## boron nitride (BN) [P6$_3$/mmc], starting from the NiAs-type structure
LDA results
remark: doubtful: it includes the strain energy of another functional's geometry
energy relative to the Fmm2 structure: 1675 meV/atom

## Sn3S2Se4 [P-3m1], P-3m1 order with 17% unlike pairs
TPSS results
theoretical band gap: 0.80 eV

## La$_2$RuAlO$_6$ [P4/mmm]
PBEsol results
magnetic moment: 0.04 μB per atom

## VWN2 [Pmm2], +0.8% biaxial strain in the (001) plane
TPSS results
density of states within about 0.2 eV of the Fermi level: 0.474 states/eV per atom

## ScRe6Sn6 [P6/mmm], on the lattice of ScMn6Sn6
PBEsol results
density of states within about 0.4 eV of the Fermi level: 0.817 states/eV per atom

## Al3Ta3N8 [Pm]
PBEsol results
volume: 13.2 Å³ per atom

## TiNbN$_2$ [P4/mmm], -1% uniaxial strain parallel to [110]
PBE results
lattice constant a: 3.057 Å
lattice constant c: 4.341 Å
density: 6.911 g/cm³
mean distance to the nearest neighbour: 2.149 Å
shortest distance from Ti to its first shell of neighbours: 2.149 Å
longest distance from Ti to its first shell of neighbours: 2.174 Å

## HgCd3S2Se2 [P3m1]
PBEsol results
formation energy: -0.48 eV per atom

## GeSiN$_2$O [Cm], -1.6% (100) biaxial strain
PBE results
remark: doubtful
shortest distance from Ge to its first shell of neighbours: 1.786 Å

## β-lithium aluminide
RPBE results
density of states within about 0.2 eV of the Fermi level: 0.170 states/eV per atom
mean Fermi velocity: 5.659 10⁵ m/s

## PbVH$_8$ [Amm2]
r2SCAN results
remark: not the ground state; doubtful: it includes the strain energy of another functional's geometry
formation energy: 0.33 eV per atom

## SnSi2O6 [C2], -2.25% biaxial strain in the (001) plane
CHGNet 0.3.0 (machine-learned potential) results
volume: 15.2 Å³ per atom